crystal & space group & method & remark & frequency of the lowest Γ-point optical mode (negative values denote imaginary frequencies) [cm^-1] \\
\hline
K4HF3 & P4/mmm & PBE+D3 & doubtful & 73.25 \\